Simulation summary

Zn2TlCs3Br8 (space group P-3m1) | r²SCAN+rVV10 shifted to the HSE06 gap | energy at which direct absorption first reaches 1 per micrometre: 4.58 eV | calculated energy difference ΔE (absorption onset minus band gap): 0.47 eV | energy at which direct absorption first reaches 10 per micrometre: 4.61 eV | absorption coefficient at 589 nm from direct transitions: 0.00 per μm | photovoltaic efficiency limit of a 0.5 μm film from direct optical transitions: 0.0 %
In5Zr2Mg (space group Pbam) | DFT-r2SCAN | average QTAIM atomic volume of Mg: 6.8 Å^3 | average QTAIM atomic volume of Zr: 18.6 Å^3 | average QTAIM atomic volume of In: 26.1 Å^3
Rb2CdC2O6 (space group R-3m) | DFT-r2SCAN | CBM effective mass: 0.63 m_0
TlFeCl3 (space group C2/c) | r²SCAN+U+rVV10 shifted to the HSE06 gap | refractive index at 589 nm for light polarized along b: 2.04 | refractive index at 589 nm in a direction 30° from the a axis: 2.04 | refractive index at 589 nm at 35° to the c axis: 2.07
Co2TlRb2F7 (space group Imm2) | r²SCAN+U | Néel temperature TN: 70 K | mean-field ordering temperature: 132 K | TCW: -140 K | energy width of the spin-wave spectrum: 23 meV | spin-wave velocity along the fastest direction: 9.4 km s⁻¹
Al3AgSr2Ge4 (space group P-4m2) | DFT-r2SCAN | ωp: 4.45 eV | square root of the mean-square Fermi velocity: 8.99 ×10⁵ m/s | ρ0λ product: 28.1 ×10⁻¹⁶ Ω m² | minimum plasma frequency: 1.43 eV | ωp,max: 5.36 eV | resistivity–mean free path product along the best axis: 20.7 ×10⁻¹⁶ Ω m²
AgSeS (space group P2/m) | DFT-r2SCAN | ε′(633 nm): 0.16 | imaginary part of the dielectric constant at a wavelength of 633 nm: 1.6
Ga5CuCo4 (space group P4/mmm) | DFT-r2SCAN | compression modulus: 169 GPa